First-principles data

1. Al2SiO5 (Cmcm): revPBE (remark: doubtful: it includes the strain energy of another functional's geometry) energy relative to the P-1 structure 96.89 meV/atom
2. Ba₂LaRuO₆ (R3̄): MACE-MPA-0 (machine-learned potential) energy relative to the P-1 structure -0.03 meV/atom